We ran HSE06 on r2SCAN geometries on a Ga atom (neighbours O at 1.81, 1.85 and 1.86 Å; H at 1.57 Å; nearest metal Zn at 3.10 Å; 1.57 Å from the defect) at an O vacancy holding two H (charge +1; as two H on metals; the missing O was bonded to 2 Ga and 2 Zn; nearest metals Ga at 2.0 Å, Zn at 2.0 Å, Zn at 2.3 Å, Ga at 2.4 Å and Ga at 3.3 Å) in amorphous Ga-Zn oxide (Ga:Zn = 5:1) (remark: a learned potential made the glass; this form is never the stable one in HSE06) and found that its local s spin magnetization inside the PAW sphere is 0.008 electrons, its α minus β p-electron population in the atom's PAW sphere is 0.016 electrons and its spin-up minus spin-down d occupation in the atom's PAW sphere is 0.003 electrons.

When an In atom (bonded to 5 O at 2.11 to 2.29 Å) in a-InGaZnO$_{4}$ at a low density of 5.24 g/cm³ (undefected host, quenched structure no. 1) is calculated with LAK on r2SCAN geometries (remark: such values missed their lab check, which had only other elements; a learned potential made the glass), the indium-115 quadrupolar coupling C_Q is 353 MHz.